{"formula": "free-standing HfO2 slab (parent phase: polar orthorhombic Pca21, orientation: (100), cation layers: 6)", "case": "polar axis ∥ c, 2 O removed and 2 NH put in instead at each surface of a 25 Å² cell", "xc": "r2SCAN+rVV10", "remark": "not checked against measurements", "average surface M–O_3c bond length [Å]": 2.07, "mean Bader charge of 3-coordinate oxygen at the surface [e]": -1.31}
{"formula": "antipolar o-ZrO2 (010) film (Pbca, freestanding, 6 cation layers thick)", "case": "O exchanged for NH on both surfaces at 2 per 51 Å² each, indexed to lattice parameters 10.1, 5.3 and 5.1 Å", "xc": "r2SCAN+rVV10", "remark": "not checked against measurements", "average surface M–O_3c bond length [Å]": 2.12, "mean Bader charge of 3-coordinate oxygen at the surface [e]": -1.34, "average surface M–O_4c bond length [Å]": 2.21, "mean Bader charge of 4-coordinate oxygen at the surface [e]": -1.36}